DFT results

[OFR2] ordered CaLaIr4As2.5P1.5 [Imm2] (remark: doubtful: it includes the strain energy of another functional's geometry): formation energy referenced to the P4/mmm phases of CaLaIr4P4 and CaLaIr4As4 = -11.48 meV per atom